Calculated properties

At the r²SCAN level, NbZr$_2$ (P4/nmm) shows a Drude plasma frequency of 5.12 eV, an rms electron group velocity at E$_F$ of 3.91 ×10⁵ m/s, a product of electrical resistivity ρ and carrier mean free path λ of 7.84 ×10⁻¹⁶ Ω m², a minimum plasma frequency of 3.53 eV, a maximum plasma frequency of 5.75 eV and a figure of merit ρλ along the optimal transport axis of 6.13 ×10⁻¹⁶ Ω m².